bare TiN(100), surface Ti atom (bonded to 5 N, and to C of the adsorbate; 0.1 Å below the adsorbate-free surface's top heavy atom; one of 2 alike) beside intact adsorbed CoCp(CO)2, coverage 0.86 per nm² | r2SCAN ΔSCF on r2SCAN+rVV10 geometries (remark: its lab check passed, but had no case like this; partly dissociated, with a bond stretched by over 18%) | Ti 2p3/2 relative binding energy (substrate line set to zero): 0.13 eV | initial-state contribution to the Ti 2p3/2 core-level shift relative to the substrate peak: 0.17 eV | final-state term of ΔEB(Ti 2p3/2) relative to the substrate peak: -0.04 eV
hydroxylated anatase TiO2(001), with 4.7 terminal OH per nm², surface Ti atom (bonded to 5 O, and to Cl of the adsorbate; 1.6 Å below the adsorbate-free surface's top heavy atom) beside the adsorbed product of the step O-H* + TiCl4 → O-TiCl3* + HCl, coverage 0.78 per nm² | PBEsol ΔSCF on r2SCAN+rVV10 geometries (remark: its lab check passed, but had no case like this; the real surface's full reconstruction is left out; the product may have lower forms; less sure for a transition metal in a compound) | Ti 2p3/2 relative binding energy (substrate line set to zero): -0.05 eV
clean (001) face of TiSi₂ in the C54 structure, surface Ti atom (bonded to 8 Si, and to Cl of the adsorbate; level with the adsorbate-free surface's top heavy atom; one of 2 alike) beside reacted TiCl4 (split into Cl3Ti (on Si and Ti) and Cl (on Ti)), adsorbate coverage of 0.64 per nm² | PBEsol ΔSCF on r2SCAN+rVV10 geometries (remark: its lab check passed, but had no case like this; the thin slab distorts; the surface is metastable, as it has a lower form; other products may be lower) | Ti 2p3/2 relative binding energy (substrate line set to zero): 0.66 eV